[optB88-vdW on rev-vdW-DF2 geometries] bare W(110), ordered monolayer of the carboxylic acid C9H18O2 (R-COOH → RCOO* + ½ H2, R = octyl), 4.04 molecules per nm², 2 per cell (remark: not checked against measurements; noisy by about 0.05 eV): work function of the uncoated surface = 5.06 eV
[r2SCAN+rVV10 on rev-vdW-DF2 geometries] bare Cu(111), ordered monolayer of the thiol C11H22S (R-SH → RS* + ½ H2, R = undec-10-enyl), 5.21 molecules per nm², 2 per cell (remark: not checked against measurements): work function of the uncoated surface = 4.95 eV
[optB88-vdW on rev-vdW-DF2 geometries] clean TiN(100) surface, ordered monolayer of the thiol C4H10S (R-SH → RS* + ½ H2, R = butyl), coverage 3.74 molecules nm⁻², 1 per surface cell (remark: not checked against measurements; noisy by about 0.05 eV): work function of the uncoated surface = 3.20 eV
[BEEF-vdW on rev-vdW-DF2 geometries] clean molybdenum (110) surface, ordered monolayer of the carboxylic acid C5H10O2 (R-COOH → RCOO* + ½ H2, R = butyl), coverage 4.77 molecules nm⁻², 1 per surface cell (remark: not checked against measurements): work function of the uncoated surface = 4.79 eV
[optB88-vdW on rev-vdW-DF2 geometries] clean gold (111) surface, ordered monolayer of the thiol C11H24S (R-SH → RS* + ½ H2, R = undecyl), coverage 4.58 molecules nm⁻², 1 per surface cell (remark: not checked against measurements; noisy by about 0.05 eV; without the herringbone reconstruction): work function of the uncoated surface = 5.46 eV
[optB88-vdW on rev-vdW-DF2 geometries] bare Ru(0001), ordered monolayer of the phosphonic acid C4H11O3P (R-PO(OH)2 → RPO3* + H2, R = butyl), 3.17 molecules per nm², 1 per cell (remark: not checked against measurements; noisy by about 0.05 eV): work function of the uncoated surface = 5.32 eV
[optB88-vdW on rev-vdW-DF2 geometries] clean cobalt (0001) surface, ordered monolayer of the thiol C2H6S (R-SH → RS* + ½ H2, R = ethyl), coverage 5.44 molecules nm⁻², 2 per surface cell (remark: not checked against measurements; noisy by about 0.05 eV): work function of the uncoated surface = 5.22 eV
[rev-vdW-DF2] clean tantalum (110) surface, ordered monolayer of the carboxylic acid C9H18O2 (R-COOH → RCOO* + ½ H2, R = octyl), coverage 5.21 molecules nm⁻², 2 per surface cell (remark: not checked against measurements): work function of the uncoated surface = 5.02 eV
[rev-vdW-DF2] clean silver (111) surface, ordered monolayer of the thiol C6H5F9S (R-SH → RS* + ½ H2, R = 1H,1H,2H,2H-perfluorohexyl), coverage 2.78 molecules nm⁻², 1 per surface cell (remark: not checked against measurements): work function of the uncoated surface = 4.77 eV